First-principles data

ωB97M-V//ωB97X-D3(BJ) run on gaseous AlCl2(PH3), name: dichloro(phosphine)aluminium finished: contribution of aluminum 3s atomic orbitals to the molecular orbital holding the excess electron in the dissociated anion = 53 %, contribution of chlorine 3p atomic orbitals to the molecular orbital holding the excess electron in the dissociated anion = 23 %, contribution of aluminum 3p atomic orbitals to the molecular orbital holding the excess electron in the dissociated anion = 18 %, portion of the attached electron's MO in the fragmented anion not spanned by the occupied free-atom shells = 5 %, root-mean-square (RMS) radius of the attached electron's orbital in the fragmented anion = 2.0 Å